With r²SCAN+rVV10, we obtain for a Pca2_1 HfO₂ (110) slab in vacuum (8 cation layers) (polar axis [001], NH occupying surface O sites at a coverage of 3 per 36 Å² on each face) (remark: the same calculation in HSE06 missed its lab check; sensitive to the arrangement of H; the k-mesh can miss a band edge) an IE from the bulk valence band edge (two-face mean) of 6.16 eV.

Calculations on a free-standing ZrO₂ slab (parent phase: tetragonal P42/nmc, orientation: (110), cation layers: 6) (indexing cell 3.6 Å × 3.6 Å × 5.2 Å, H₂O uptake of 1 per 26 Å² per side) with one-shot HSE06 on r²SCAN+rVV10 orbitals and geometries (remark: not checked against measurements; it may have no barrier to the lower form; sensitive to the arrangement of H; only metastable; the k-mesh can miss a band edge) yield an ionisation energy I measured to the upper of the slab's two vacuum levels of 7.60 eV, an ionisation potential referenced to the lower of the two faces' vacuum levels of 7.52 eV, a higher-vacuum-level-side electron affinity of 2.10 eV, a depth of the conduction band minimum below the lower of the two surface vacuum levels of 2.02 eV and a theoretical bandgap energy (counting any surface states) of 5.5 eV.

Calculations on a free-standing Hf₀.₅Zr₀.₅O₂ slab (parent phase: monoclinic P21/c, orientation: (100), cation layers: 6) (alternating Hf and Zr planes, 1 O per surface per 27 Å² cell replaced by 2 Cl each) with r²SCAN+rVV10 (remark: not checked against measurements; the k-mesh can miss a band edge) yield a two-surface average ionization energy (IE) of 8.01 eV, an electron affinity χ (two-surface average) of 4.68 eV and a theoretical bandgap energy (counting any surface states) of 3.3 eV.